Simulation summary

GaAl3P3Bi [R3m, rhombohedral] by HISS -> calculated bandgap 1.08 eV
Sr2Au [Pnnm, orthorhombic], (001) surface plane, d_slab = 4.5 Å by DFT (PBEsol) -> calculated bandgap 0.00 eV
Ba2CaTaO6 [C2/m, monoclinic], (010) surface plane, d_slab = 5.9 Å by WC -> calculated bandgap 0.00 eV
alpha-Ga2O3 [R-3c, rhombohedral], (0001) surface plane, d_slab = 9.0 Å by DFT (r2SCAN) -> calculated bandgap 3.50 eV [observed: bulk Ga2O3 (α, corundum, R-3c): band gap 5.1 eV]
MoPt2Ge3 [Pmc21, orthorhombic] by hybrid DFT (HSE06) -> calculated bandgap 0.00 eV
ordered In0.2Ga0.8P0.2As0.8 [Imm2, orthorhombic], (100) surface plane, d_slab = 8.1 Å by hybrid DFT (HSE06) -> calculated bandgap 1.57 eV
orthorhombic CrB, (100) surface plane, d_slab = 5.8 Å by HISS -> calculated bandgap 0.00 eV [observed: bulk CrB (orthorhombic, Bf type, Cmcm): band gap 0 eV (metallic, no gap)]
Nb4Sn3 [I4/mmm, tetragonal] by DFT (r2SCAN) -> calculated bandgap 0.00 eV